Computed values

crystal & symmetry & system & theory & net spin moment of the cell [μB] & largest spin moment on one atom [μB] \\
\hline
rhombohedral ordered Al1.5Ga0.5O3 & R3 & Mo at the Al position (site 3 of 3), 1/12 substitution & DFT-LDA & 3 & 2.806 \\